Simulation summary

formula & space group & case & functional & remark & result \\
\hline
YMg₀.₅Au₀.₅ & Pm3̄m, #221 & random solid solution & DFT-r2SCAN & - & formation energy -0.51 eV per atom \\
PbBeF4 & Pnma & (100) surface, ending in Pb over F, from the bulk band edges & r2SCAN+rVV10 & - & ionization potential 6.53 eV \\
Cs3Bi2Br9 & P-3m1 & (10-10) surface, ending in 2 Br over CsBiBr, 2 Br and CsBiBr, from the bulk band edges & r2SCAN+rVV10 & - & ionization potential 6.29 eV \\
Cd2Mn3O8 & C2/m & (001) surface, ending in Cd over 2 O and, on the other side, ending in O over O and 2 Mn & r2SCAN+U & - & mean surface energy 1.36 J/m²; filled surface states above valence top 0.57 eV; empty surface states below conduction bottom 0.35 eV; mean tensile surface stress averaged over directions 0.2 N/m \\
MnSc2TeO8 & Cmmm & (021) surface, ending in half a plane of TeO2 over O & r2SCAN+U & - & surface energy 1.32 J/m² \\
silicon & - & substitutional carbon impurity next to a substitutional platinum impurity & DFT-HSE06 & - & transition level above valence band (0/-1) 0.95 eV; transition level below conduction band (0/-1) 0.19 eV \\
rutile stannic oxide & - & oxygen vacancy, growth conditions most conducive to defect formation & r2SCAN with HSE06 band edges & - & formation energy with Fermi level at valence band top (charge +2) -2.87 eV \\
gallium(III) nitride & - & indium diffusing interstitially, charge state +1 & DFT-HSE06 & In r2SCAN a form with the displaced host atom further from the guest, or the host further rearranged, lies up to 0.2 eV below the lowest compact form & migration barrier (within the (0 0 1) plane) 1.52 eV \\
Sr6SnO8 & Fm-3m & Dy on Sr's site, in the growth that favours it most & r2SCAN with HSE06 band edges & further charges may be stable & formation energy with Fermi level at valence band top (charge +1) -2.43 eV; formation energy with Fermi level at valence band top (charge -1) 5.56 eV \\
Ag2 S2 Sn1 Te2 Zn1(111) & Fmm2, #42 & Te-terminated, with Sn beneath and, on the other side, Ag-terminated, with S and Zn beneath & r2SCAN+rVV10 & - & mean surface energy 0.45 J/m²; mean tensile surface stress averaged over directions 0.1 N/m \\
Mo0.85Mn0.15Te2 & P63/mmc & random alloy & r2SCAN+rVV10 & - & formation energy -0.27 eV per atom \\
F6 Mg1 Mn1 Zn1(101̄0) & P3̄1c, #163 & terminated by ZnF₂ (out of MgZnF₄), with MgF₂ (out of MgZnF₄) and Mn₂F₄ beneath & r2SCAN+U & - & theoretical gap at face 3.76 eV \\
monoclinic hafnia & - & substitutional sulfur on the oxygen site next to the hafnium vacancy & DFT-r2SCAN & S_O–v_Hf can rearrange into a lower defect & metastable transition level above valence band (+2/+1) 3.49 eV; metastable transition level above valence band (-1/-2) 2.19 eV; metastable transition level above valence band (-2/-3) 2.92 eV; metastable transition level above valence band (-3/-4) 2.28 eV \\
tetragonal sodium tetrahydroborate & P4₂/nmc, #137 & substitutional strontium on the sodium site & DFT-HSE06 & - & transition level above valence band (+1/0) 6.56 eV; transition level below conduction band (+1/0) 1.06 eV; transition level above valence band (0/-1) 7.23 eV; transition level below conduction band (0/-1) 0.39 eV \\
Ge2 Ni2 U1(001) & I4/mmm, #139 & terminated by half a layer of U, with Ge beneath & DFT-r2SCAN & - & surface energy 1.62 J/m² \\
GST-225 & P3̄m1, #164 & - & DFT-HSE06 & - & theoretical layer band gap 1.01 eV \\
Al1 La3 S7 Zn1 & P6₃, #173 & zinc vacancy, growth conditions most conducive to defect formation & r2SCAN with HSE06 band edges & - & formation energy with Fermi level in mid gap -0.16 eV \\
Mn1 Se3 Ti1 & P2₁/m, #11 & - & r2SCAN+rVV10 & - & layer thickness between outermost nuclei 6.31 Å; layer strain when freed 0.0 %; layer spacing in the crystal 9.22 Å; shortest contact between layers 3.63 Å \\
chalcopyrite CuAlS2 & I-42d & - & r2SCAN with HSE06 band edges & - & p type limit above valence band -0.26 eV; n type limit below conduction band 1.48 eV \\
Ba2SrBN3 & P4/mmm & (101) surface, ending in half a plane of Sr over Ba & DFT-r2SCAN & The ionisation energy lies outside the usual range, so it may be wrong & surface energy 0.71 J/m² \\
monoclinic zirconium dioxide & - & substitutional gallium on the zirconium site next to substitutional silicon on the zirconium site & DFT-HSE06 & the host may rearrange around Ga_Zr–Si_Zr(+2); the host may rearrange around Ga_Zr(+1) & binding energy (positive if they attract) (Ga_Zr(+1) + Si_Zr(+1) → Ga_Zr–Si_Zr(+2)) 0.65 eV \\
MgSi₀.₂₅Ge₀.₇₅P₂ & I4̄2d, #122 & random solid solution & DFT-HSE06 & - & gaps to the conduction edge at other points (near k = (0.1, 0, 1)) 2.25 eV \\
B1 strontium selenide & - & selenium vacancy & r2SCAN+rVV10 with HSE06 band edges & further charges may be stable & emission width at 300 K (electron capture at charge +2) 0.37 eV \\
P1 S4 Sn1 Tl1(100) & Pna2₁, #33 & terminated by 2 S, with P beneath, from the bulk band edges & r2SCAN+rVV10 & - & ionization potential 5.64 eV \\